Q: What does HSEsol give for the (001) RuNbP surface (Pnma) (7.1 Å film)?
A: The density of states N(E) averaged over approximately EF ± 0.2 eV is 0.444 states/eV per atom.

Task: estimate the LDA result for the (010) surface of Hf2NiP (P21/m) (5.3 Å film) (remark: doubtful: it includes the strain energy of another functional's geometry).
Answer: E_surf 2.70 J/m^2